{"compound": "MnIr₀.₂₅Rh₀.₇₅", "space_group": "Pm3̄m", "system": "disordered solid solution", "method": "r2SCAN", "average magnitude of the local Mn spin moment (atomic spheres) [μ_B]": 3.85, "average magnitude of the local Ir spin moment (atomic spheres) [μ_B]": 0.10, "average magnitude of the local Rh spin moment (atomic spheres) [μ_B]": 0.17}
{"compound": "Sr₂V₀.₂₅Ru₀.₇₅O₄", "space_group": "I4/mmm", "system": "disordered solid solution", "method": "r²SCAN+U", "remark": "One of its two starts of the spins gave no result, and may have been far lower, so its energies are only upper limits", "average magnitude of the local Ru spin moment (atomic spheres) [μ_B]": 0.90, "average magnitude of the local V spin moment (atomic spheres) [μ_B]": 0.85, "average magnitude of the local O spin moment (atomic spheres) [μ_B]": 0.05}
{"compound": "Gd₀.₅Y₀.₅TaO₄", "space_group": "C2/c", "system": "disordered solid solution", "method": "r2SCAN", "average magnitude of the local Gd spin moment (atomic spheres) [μ_B]": 6.87}
{"compound": "Ni₃Ge₀.₇₅Ga₀.₂₅", "space_group": "Pm3̄m", "system": "disordered solid solution", "method": "r2SCAN", "average magnitude of the local Ni spin moment (atomic spheres) [μ_B]": 0.17}
{"compound": "Pb0.625V0.375O", "space_group": "P4/nmm", "system": "random alloy", "method": "r²SCAN+rVV10", "remark": "The cell didn't keep the structure that is given, since its atoms moved up to 1.7 Å from their sites, so its values are those of a distorted form", "average magnitude of the local V spin moment (atomic spheres) [μ_B]": 1.55}
{"compound": "Hg₀.₆₃₃Ti₀.₃₆₇Se", "space_group": "P1", "system": "disordered solid solution", "method": "r²SCAN+rVV10", "remark": "The cell didn't keep the structure that is given, since its atoms moved up to 3.6 Å from their sites and it was strained by 6%, so its values are those of a distorted form", "average magnitude of the local Ti spin moment (atomic spheres) [μ_B]": 0.31}
{"compound": "Sc₁.₂₅Mn₃.₇₅Ge₃", "space_group": "P6₃/mcm", "system": "disordered solid solution", "method": "r2SCAN", "average magnitude of the local Mn spin moment (atomic spheres) [μ_B]": 3.57, "average magnitude of the local Sc spin moment (atomic spheres) [μ_B]": 0.14, "average magnitude of the local Ge spin moment (atomic spheres) [μ_B]": 0.13}
{"compound": "YV0.25Fe0.75O3", "space_group": "Pnma", "system": "random alloy", "method": "r²SCAN+U", "average magnitude of the local Fe spin moment (atomic spheres) [μ_B]": 3.93, "average magnitude of the local V spin moment (atomic spheres) [μ_B]": 1.43}
{"compound": "FeSn1.5Zr0.5", "space_group": "I4/mcm", "system": "random alloy", "method": "r2SCAN", "average magnitude of the local Fe spin moment (atomic spheres) [μ_B]": 2.44}
{"compound": "V₀.₅Mn₀.₅O₂", "space_group": "Pnma", "system": "disordered solid solution", "method": "r²SCAN+U", "average magnitude of the local V spin moment (atomic spheres) [μ_B]": 0.81, "average magnitude of the local Mn spin moment (atomic spheres) [μ_B]": 2.71, "average magnitude of the local O spin moment (atomic spheres) [μ_B]": 0.05}
{"compound": "Ti0.75Fe2.25AlC", "space_group": "Pm-3m", "system": "random alloy", "method": "r2SCAN", "average magnitude of the local Fe spin moment (atomic spheres) [μ_B]": 2.20, "average magnitude of the local Ti spin moment (atomic spheres) [μ_B]": 0.08}
{"compound": "Co0.5Rh1.5MnAl", "space_group": "Fm-3m", "system": "random alloy", "method": "r2SCAN", "average magnitude of the local Co spin moment (atomic spheres) [μ_B]": 1.33, "average magnitude of the local Rh spin moment (atomic spheres) [μ_B]": 0.27, "average magnitude of the local Mn spin moment (atomic spheres) [μ_B]": 3.55, "average magnitude of the local Al spin moment (atomic spheres) [μ_B]": 0.07}
{"compound": "Ca(Ni₀.₂₅Co₀.₇₅)₂Ge₂", "space_group": "I4/mmm", "system": "disordered solid solution", "method": "r2SCAN", "average magnitude of the local Co spin moment (atomic spheres) [μ_B]": 0.78, "average magnitude of the local Ni spin moment (atomic spheres) [μ_B]": 0.19}
{"compound": "Fe₀.₅Co₀.₅Si", "space_group": "P2₁3", "system": "disordered solid solution", "method": "r2SCAN", "average magnitude of the local Co spin moment (atomic spheres) [μ_B]": 0.45, "average magnitude of the local Fe spin moment (atomic spheres) [μ_B]": 0.76}
{"compound": "V₀.₅Mn₀.₅B₂", "space_group": "P6/mmm", "system": "disordered solid solution", "method": "r2SCAN", "average magnitude of the local Mn spin moment (atomic spheres) [μ_B]": 2.84, "average magnitude of the local V spin moment (atomic spheres) [μ_B]": 0.40}
{"compound": "CaBiRu₂O₇", "space_group": "Fd3̄m", "system": "disordered solid solution", "method": "r2SCAN", "average magnitude of the local Ru spin moment (atomic spheres) [μ_B]": 1.16}
{"compound": "BaSrCuO₃", "space_group": "Immm", "system": "disordered solid solution", "method": "r2SCAN", "average magnitude of the local Cu spin moment (atomic spheres) [μ_B]": 0.43}
{"compound": "TiCrGeC", "space_group": "P6₃/mmc", "system": "disordered solid solution", "method": "r2SCAN", "average magnitude of the local Ti spin moment (atomic spheres) [μ_B]": 0.07, "average magnitude of the local Cr spin moment (atomic spheres) [μ_B]": 1.82}
{"compound": "(Y₀.₇₅Bi₀.₂₅)₂Ir₂O₇", "space_group": "Fd3̄m", "system": "disordered solid solution", "method": "r2SCAN", "average magnitude of the local Ir spin moment (atomic spheres) [μ_B]": 0.25}
{"compound": "LaV₀.₇₅Y₀.₂₅O₃", "space_group": "Pnma", "system": "disordered solid solution", "method": "r²SCAN+U", "average magnitude of the local V spin moment (atomic spheres) [μ_B]": 1.49}
{"compound": "Mn₂.₅Zr₂.₅Si₃", "space_group": "P6₃/mcm", "system": "disordered solid solution", "method": "r2SCAN", "average magnitude of the local Mn spin moment (atomic spheres) [μ_B]": 3.40, "average magnitude of the local Zr spin moment (atomic spheres) [μ_B]": 0.10, "average magnitude of the local Si spin moment (atomic spheres) [μ_B]": 0.08}
{"compound": "Y₄.₅Zr₁.₅FeSb₂", "space_group": "P6̄2m", "system": "disordered solid solution", "method": "r²SCAN+rVV10", "average magnitude of the local Y spin moment (atomic spheres) [μ_B]": 0.17, "average magnitude of the local Zr spin moment (atomic spheres) [μ_B]": 0.15, "average magnitude of the local Fe spin moment (atomic spheres) [μ_B]": 2.40}
{"compound": "Mg₀.₉₃₈Cu₀.₀₆₂O", "space_group": "Fm3̄m", "system": "disordered solid solution", "method": "r2SCAN", "average magnitude of the local Cu spin moment (atomic spheres) [μ_B]": 0.68}
{"compound": "La₃Ir₀.₂₅Nb₀.₇₅O₇", "space_group": "Cmcm", "system": "disordered solid solution", "method": "r2SCAN", "average magnitude of the local Ir spin moment (atomic spheres) [μ_B]": 0.79}
{"compound": "Zr₅Si₀.₇₅Ga₂.₂₅", "space_group": "P6₃/mcm", "system": "disordered solid solution", "method": "r2SCAN", "average magnitude of the local Zr spin moment (atomic spheres) [μ_B]": 0.07}
{"compound": "V₃Ge₀.₇₅Al₀.₂₅", "space_group": "Pm3̄n", "system": "disordered solid solution", "method": "r2SCAN", "average magnitude of the local V spin moment (atomic spheres) [μ_B]": 0.66}
{"compound": "In₀.₉₃₈V₀.₀₆₂N", "space_group": "P6₃mc", "system": "disordered solid solution", "method": "r2SCAN", "average magnitude of the local V spin moment (atomic spheres) [μ_B]": 1.19}
{"compound": "Ba₅V₁.₂₅Co₃.₇₅O₁₄", "space_group": "C2/m", "system": "disordered solid solution", "method": "r²SCAN+U", "remark": "The cell didn't keep the structure that is given, since the atoms of one kind of site moved 0.35 Å together, so its values are those of a distorted form", "average magnitude of the local Co spin moment (atomic spheres) [μ_B]": 1.30, "average magnitude of the local V spin moment (atomic spheres) [μ_B]": 0.17, "average magnitude of the local O spin moment (atomic spheres) [μ_B]": 0.09}
{"compound": "CuAl0.5Fe0.5S2", "space_group": "I-42d", "system": "random alloy", "method": "r2SCAN", "average magnitude of the local Fe spin moment (atomic spheres) [μ_B]": 3.41}
{"compound": "(Ca₀.₂₅Bi₀.₇₅)₂Ru₂O₇", "space_group": "Fd3̄m", "system": "disordered solid solution", "method": "r2SCAN", "average magnitude of the local Ru spin moment (atomic spheres) [μ_B]": 1.08}
{"compound": "Cr0.75Ni0.25B", "space_group": "Cmcm", "system": "random alloy", "method": "r2SCAN", "average magnitude of the local Cr spin moment (atomic spheres) [μ_B]": 0.71, "average magnitude of the local Ni spin moment (atomic spheres) [μ_B]": 0.05}
{"compound": "(Gd₀.₁₂₅La₀.₈₇₅)₂Sn₂O₇", "space_group": "Fd3̄m", "system": "disordered solid solution", "method": "r2SCAN", "average magnitude of the local Gd spin moment (atomic spheres) [μ_B]": 6.84}